MgHfTi2C (space group P4/mmm, tetragonal) was studied in GGA-PBEsol, where its DOS near EF (about ±0.4 eV) equals 0.631 states/eV per atom.